ωB97M-V/SMD//B3LYP-D4 run on the aqueous cleavage of the Si-N bond of Si(NH2)3-N(CH3)SiH3 (a cluster model of SiCN) by HF with H3O⁺, 3 further explicit waters, etchant at 1 mol/L, its parts already together, associative path (remark: this method missed its lab check) finished: electronic energy of the seventh transition state relative to the separated reactants (Si-N breaks) = -201.7 kJ/mol